crystal, space group, method, formation energy per atom [eV atom⁻¹]
orthorhombic Br₃CsSn, "Pnma, no. 62", rev-vdW-DF2, -1.6
LaRu2In2B, P4/mmm, hybrid DFT (HSE06), -0.5
FrNbS₂Se₂Tl₂, "Fmm2, no. 42", r2SCAN+D3(BJ)-ATM, -1.0
Y2GaC, R-3m, hybrid DFT (HSE06), -0.5